Formula, System, Functional, Remark, Result
α-cristobalite SiO2(101) with 4.9 single silanols per nm², "etch step (*O)SiCl3 + HCl(g) + H2O(g) → *OH + H2O(g) + SiCl4(g) (HCl breaking the last Si-O back bond, with H2O as the proton's relay; once the site has reacted with 2 HCl), 1.63 nm² cell", r2SCAN+rVV10, -, "shift in the out-of-plane dipole per cell relative to the pre-step surface (positive toward vacuum, after reaction and loss of any volatile product) 0.20 e Å"
"Si(100)-(2×1), with one Cl on each dimer atom", "etch step (*Si)2(*SiCl)SiCl + HCl(g) → (*Si)2SiCl2 + *SiHCl (HCl breaking the Si-Si dimer bond; doped with As; As in place of a subsurface Si, two bonds from the site), 1.18 nm² cell", r2SCAN+rVV10, "a state is metallic, and so sensitive to the k-mesh; for very heavy doping, and the dopant's effect is uncertain by about 0.1 eV", change in the slab's outward dipole per simulation cell from the unreacted surface to the products before desorption 0.01 e Å